At the PBEsol on HSE06 geometries level, the Ca–Sc complex (Ca_{Ga}–Sc_{Ga}) in wurtzite GaN [P6_3mc, No. 186] (charge +1, spin 1, about Cs symmetry, nucleus: Ga with 4 N at 1.93 to 1.95 Å, 4.66 Å from the atom with the most spin, mean of 2 alike) (remark: the sign means little, as η is near 1) shows a quadrupole coupling eQVzz/h of ⁶⁹Ga of 2.62 MHz.